{"compound": "Tl₄AsF", "space_group": "No. 166", "method": "SevenNet-0 (machine-learned potential)", "remark": "without LO-TO splitting", "ω_max(Γ) [1/cm]": 213}
{"compound": "β-quartz GeO₂", "method": "RPBE", "remark": "doubtful", "orientationally averaged effective hole mass (harmonic average) [m_e]": 3.572}